First-principles data

1. Ni$_3$Ba (11-20) (No. 166), 4.1 Å thick film: HISS density of electronic states g(E) within roughly 0.2 eV on either side of the Fermi level 0.316 states/eV per atom, spin polarization near the Fermi level 1.75 %, largest local spin magnetic moment μ$_{spin}$ 1.019 Bohr magnetons
2. Ni$_5$Ir$_4$ (100) (No. 139), 7.8 Å thick film: LDA density of electronic states g(E) within roughly 0.2 eV on either side of the Fermi level 1.897 states/eV per atom, spin polarization near the Fermi level -20.21 %, largest local spin magnetic moment μ$_{spin}$ 0.590 Bohr magnetons
3. Mo$_2$SeTe$_3$ (No. 6), ultrathin sheet, layer count 1: r2SCAN+D3(BJ) density of electronic states g(E) within roughly 0.2 eV on either side of the Fermi level 0.208 states/eV per atom
4. Ta2WSi2 (P4/mbm), (100) surface, 13.1 Å film: optB88-vdW density of electronic states g(E) within roughly 0.2 eV on either side of the Fermi level 0.416 states/eV per atom
5. AgAuMg$_2$, (110)-cut slab, slab thickness of about 9 Å: HSEsol density of electronic states g(E) within roughly 0.2 eV on either side of the Fermi level 0.292 states/eV per atom
6. Pd2Au2Ag3 (C2/m), (110) surface, 11.0 Å film: GGA-PBEsol density of electronic states g(E) within roughly 0.2 eV on either side of the Fermi level 0.326 states/eV per atom
7. NiPt$_2$Ru$_3$ (010) (No. 8), 6.8 Å thick film: GGA-PBEsol density of electronic states g(E) within roughly 0.2 eV on either side of the Fermi level 1.491 states/eV per atom, spin polarization near the Fermi level -0.46 %, largest local spin magnetic moment μ$_{spin}$ 0.817 Bohr magnetons
8. Ga$_2$Ca$_3$Ge$_2$ (010) (No. 71), 6.7 Å thick film: LDA (remark: doubtful) density of electronic states g(E) within roughly 0.2 eV on either side of the Fermi level 0.501 states/eV per atom
9. Nb$_4$SiBi$_2$, (100)-cut slab, around 10 Å in thickness, indices relative to the ordered structure's axes, outermost Nb exchanged for V: HSE density of electronic states g(E) within roughly 0.2 eV on either side of the Fermi level 0.349 states/eV per atom, spin polarization near the Fermi level -36.22 %, largest local spin magnetic moment μ$_{spin}$ 1.722 Bohr magnetons
10. Ti$_2$ZrHf$_6$ (No. 191): r²SCAN density of electronic states g(E) within roughly 0.2 eV on either side of the Fermi level 0.798 states/eV per atom
11. In$_2$ZnSc, (001)-cut slab, t$_{film}$ ≈ 7 Å, surface ∥ parent {0001}_hex, Hg replacing the outermost In: LDA (VWN) density of electronic states g(E) within roughly 0.2 eV on either side of the Fermi level 0.579 states/eV per atom
12. Hf4MoPd3 (P4/mmm), (110) surface, 4.6 Å film: GGA-PBEsol density of electronic states g(E) within roughly 0.2 eV on either side of the Fermi level 1.035 states/eV per atom